Calculated properties

r²SCAN predicts that MoNi3 (P63/mmc) has a density of electronic states g(E) within roughly 0.4 eV on either side of the Fermi level of 1.020 states/eV per atom.
HSE predicts that Ga2SnBi2 (I4/mmm) has a density of electronic states g(E) within roughly 0.4 eV on either side of the Fermi level of 0.402 states/eV per atom.
GGA-PBEsol predicts that Ca₂PtRhSi₂ (P2₁/m) (2:2 superlattice) has a density of electronic states g(E) within roughly 0.4 eV on either side of the Fermi level of 0.524 states/eV per atom.
r2SCAN+rVV10 gives TaPd2Ni (I4/mmm) a density of electronic states g(E) within roughly 0.4 eV on either side of the Fermi level of 0.424 states/eV per atom.
HSE12 gives PtPdCo₃ (Imm2) a density of electronic states g(E) within roughly 0.4 eV on either side of the Fermi level of 0.281 states/eV per atom, a spin polarisation near the Fermi level of -19.99 % and a largest atomic spin magnetic moment of 2.300 μ_B.
MN12-SX gives YPtPdIn (P6₃mc) a density of electronic states g(E) within roughly 0.4 eV on either side of the Fermi level of 0.452 states/eV per atom.
TM predicts that Y₄CdPdAg₂ (P4/nmm) (2:2 superlattice) has a density of electronic states g(E) within roughly 0.4 eV on either side of the Fermi level of 0.779 states/eV per atom.
GGA-PBEsol gives NiSiGe (P4/nmm) (1:1 superlattice) a density of electronic states g(E) within roughly 0.4 eV on either side of the Fermi level of 0.330 states/eV per atom.
optPBE-vdW predicts that ordered Ba₀.₅Sr₀.₅AuP (Pmm2) (2:2 superlattice) has a density of electronic states g(E) within roughly 0.4 eV on either side of the Fermi level of 0.250 states/eV per atom.
HSE predicts that Cr4In (I4/m) (remark: not the ground state; doubtful) has a density of electronic states g(E) within roughly 0.4 eV on either side of the Fermi level of 0.426 states/eV per atom.
HISS+SOC gives Ir₂Pb₃ (P-3m1) a density of electronic states g(E) within roughly 0.4 eV on either side of the Fermi level of 0.423 states/eV per atom.
r2SCAN+SOC predicts that AgAuIn₄ (P-3m1) (2:2 superlattice) has a density of electronic states g(E) within roughly 0.4 eV on either side of the Fermi level of 0.341 states/eV per atom.